Calculated properties

| compound | symmetry | system | theory | remark | ordinary low-field Hall coefficient RH for B ∥ a at 295 K (negative for electrons) [×10⁻¹⁰ m³/C] | ordinary Hall coefficient R0 in the low-field limit (T = 295 K, H ∥ c, negative for electrons) [×10⁻¹⁰ m³/C] | orientationally averaged weak-field ordinary Hall coefficient at 295 K [×10⁻¹⁰ m³/C] |
|---|---|---|---|---|---|---|---|
| Ca₃Ag₂Al₇ | R3̄m, #166 | DFT-r2SCAN optimised crystal structure | HSE06 + Boltzmann transport with a constant relaxation time | the same calculation in r2SCAN missed its lab check on Hall coefficients for a constant mean free path; the mean Hall coefficient's sign depends on the scattering that is assumed | -0.871 | 1.78 | 0.012 |
| SrNi2P2 | I4/mmm | r2SCAN structure | r2SCAN + Boltzmann transport with a constant mean free path | this method missed its lab check; a component's sign depends on the scattering that is assumed; the bands' parts of the mean Hall coefficient nearly cancel, so unequal scattering could change even its sign; so anisotropic that a polycrystal's value can lie far from the mean | -0.104 | 0.378 | 0.056 |